First-principles data

r²SCAN+rVV10 gives N₂RaTi (I4̄2d) a net magnetization of 0.00 Bohr magnetons per atom.
r²SCAN gives Be₇Li₂Nb₂O₁₁ (P3m1) an E_f of -2.79 eV/atom.
HSE06 predicts that FGeORb (Pna2₁) has a net magnetization of 0.00 Bohr magnetons per atom.
r²SCAN predicts that an As₇Te₂Zn₁₂(112) slab (C2/m) has a workfunction of 5.12 eV.
DD-r²SCANH predicts that γ-Mg₂O₄Si has a calculated E_gap of 9.23 eV. As measured, Mg2O4Si (forsterite, Pnma) has a band gap of 8.7 eV (300 K, normal-incidence specular reflectance).
r²SCAN+rVV10 gives BaMg₂Pt (Cmcm) a surface energy of the most stable facet and termination of 0.36 J m⁻² and an electron work function for the energetically most favorable surface orientation and termination of 2.37 eV.
r²SCAN gives NdBeSiBN4 (P31c) (remark: 4f moments left out) a net magnetization of 0.00 Bohr magnetons per atom.
r²SCAN gives Nb3Ge2N2 (P-6m2) a bulk elastic modulus of 207 GPa.
r²SCAN+D4 predicts that GaAlIr2Te8 (P2) has a shear modulus of 27 GPa and a Young's modulus of 69 GPa.
r²SCAN predicts that Al₂O₅Ti (P2/m) has a bulk elastic modulus of 190 GPa.
r²SCAN gives a CSiTi₂ MAX phase(101̄0) slab a workfunction of 4.11 eV.
r²SCAN+U gives low-temperature clinopyroxene CrLiO₆Si₂ a bulk elastic modulus of 108 GPa.
r²SCAN+rVV10 predicts that a Br₃OTa(302̄) slab (C2/m) has an E_surf of 0.13 J m⁻².
r²SCAN gives Cu₃NaPt₂ (Cmmm) an E_f of -0.14 eV/atom.
r²SCAN gives a CdO₆Sr₂W(010) slab (P2₁/c) an E_surf of 1.02 J m⁻².
r²SCAN predicts that MnIrTe (F-43m) has a V/N of 19.4 Å³/atom.